Computed values

compound; space group; theory; rms displacement at 298 K (Ba, c) [Å]; rms displacement at 298 K (Ba, perpendicular to c) [Å]; rms displacement at 298 K (Cu, c) [Å]; rms displacement at 298 K (Cu, perpendicular to c) [Å]; rms displacement at 298 K (Zn, c) [Å]; rms displacement at 298 K (Zn, perpendicular to c) [Å]
Ba2CuZnO2Se2; P3m1, no. 156; r²SCAN; 0.122; 0.099; 0.115; 0.132; 0.109; 0.117